At the RPBE//r²SCAN+rVV10 level, the reaction Zr(CH3)2* + F* + CH4(g) → Zr(CH3)3* + HF(g) at a top Zr atom (originally bonded to 6 F; already out on the surface, 6.4 Å from its lattice site) on fluorinated m-ZrO2(-111), F areal density 18.0 × 10¹⁴ cm⁻² (surface: rebuilt, cell area: 1.33 nm²) (remark: not checked against measurements; includes a rearrangement of the surface; the last uptake includes an O atom's return to its site; the surface has many rebuilt forms, and lower ones may exist; the surface is metastable, as it has a lower form) shows a reaction energy of the ligand's uptake of 1.47 eV.

According to ωB97M-V//r²SCAN+rVV10, the reaction Ca* + pyridine(g) → Ca(py)* (py = pyridine) at a top Ca atom (originally bonded to 7 F) on (111) surface of CaF2 (lateral cell area of 1.52 nm²) (remark: not checked against measurements) has a reaction energy of the ligand's uptake of -0.68 eV.

According to ωB97M-V//r²SCAN+rVV10, the reaction Zr* + F* + HBr(g) → ZrBr* + HF(g) at a top Zr atom (originally bonded to 6 F) on amorphous ZrF4 model (lateral cell area of 1.39 nm²) (remark: not checked against measurements; one site of one small amorphous model) has a reaction energy of the ligand's uptake of 0.28 eV.

According to RPBE//r²SCAN+rVV10, the reaction Al* + PEt3(g) → Al(PEt3)* at a top Al atom (originally bonded to 6 F) on α-AlF3(01-12) at its sixfold-coordinated site (lateral cell area of 1.92 nm²) (remark: not checked against measurements; a state may be metastable) has a reaction energy of the ligand's uptake of -0.35 eV.

At the r²SCAN+rVV10 level, the reaction GaBr* + F* + HBr(g) → GaBr2* + HF(g) at the added Ga atom (originally bonded to 6 F) on GaF3(01-12) slab with one more GaF3 unit (lateral cell area of 2.01 nm²) (remark: not checked against measurements; a state may be metastable) shows a reaction energy of the ligand's uptake of -0.28 eV.

At the ωB97M-V//r²SCAN+rVV10 level, the reaction Sc(hfac)* + Hhfac(g) → Sc(hfac)2* + H* (on O) at a top Sc atom (originally bonded to 5 O) on bare (111) facet of bixbyite-structured Sc2O3 (lateral cell area of 1.67 nm²) (remark: not checked against measurements; a state may be metastable) shows a reaction energy of the ligand's uptake of -2.17 eV.

According to r²SCAN+rVV10, the reaction Mn* + Cl* + HCOOH(g) → Mn(HCOO)* + HCl(g) at a top Mn atom (originally bonded to 5 Cl) on (10-14) surface of MnCl2 (lateral cell area of 1.58 nm²) (remark: not checked against measurements) has a reaction energy of the ligand's uptake of 0.12 eV.

At the rev-vdW-DF2//r²SCAN+rVV10 level, the reaction Hf(NMe2)* + F* + HNMe2(g) → Hf(NMe2)2* + HF(g) at a top Hf atom (originally bonded to 6 F) on amorphous HfOF2 (1.39 nm² cell) (remark: not checked against measurements; one site of one small amorphous model) shows a reaction energy of the ligand's uptake of 0.72 eV.